Computed values

| Crystal | Space group | Case | Theory | Remark | Result |
|---|---|---|---|---|---|
| monoclinic FeIr<sub>4</sub>Rh<sub>3</sub> | C2/m | - | DFT-PBEsol | - | longitudinal speed of sound in a polycrystal 5.602 km/s; transverse speed of sound in a polycrystal 3.130 km/s; elastic Debye temperature 434.9 K |
| rhombohedral Ca<sub>3</sub>MgPd<sub>8</sub> | R3m | Hf<sub>Ca</sub> (next to 3 Ca, 1 Mg and 12 Pd), 1/12 substitution | DFT-r2SCAN | - | lattice constant a 5.363 Å; lattice constant c 26.35 Å; mean distance from the doped site to its 16 nearest neighbours 3.164 Å; change in volume per atom -0.557 % |
| orthorhombic As<sub>3</sub>GaIn<sub>5</sub>P<sub>3</sub> | Pmm2 | Te<sub>P</sub> (site 3 of 3), 1/6 substitution | DFT-PBEsol | doubtful | substitution energy 0.6 eV |
| tetragonal CrTa<sub>3</sub> | P4/mmm | V<sub>Ta</sub><sup>0</sup> (13-fold site), supercell size: 32 atoms, chemical potential limit: Cr-rich | r2SCAN+rVV10 | - | formation energy 4.0 eV |
| monoclinic AsMo<sub>2</sub>P<sub>3</sub> | Cm | As<sub>P</sub><sup>0</sup> (next to 1 As and 4 Mo), supercell of 36 atoms | DFT-PBEsol | - | density of states within about 0.4 eV of the Fermi level 0.190 states/eV per atom |
| tetragonal Al<sub>2</sub>MgPt<sub>9</sub> | P4/mmm | Mg<sub>Pt</sub><sup>0</sup> (site 2 of 4), 48 atoms per supercell, pure elements as reference | DFT-HSE06 | doubtful: it includes the strain energy of another functional's geometry | formation energy -1.1 eV |
| rhombohedral Cl<sub>6</sub>HgMnRb<sub>2</sub> | R-3 | (11-20)-oriented surface, film thickness 10.9 Å | r2SCAN+rVV10 | not the ground state | net magnetic moment 0.5 μB/atom |
| tetragonal CaPZr | P4/nmm | (100)-oriented surface, film thickness 18.5 Å | DFT-HSE06 | - | calculated band gap 0.0 eV |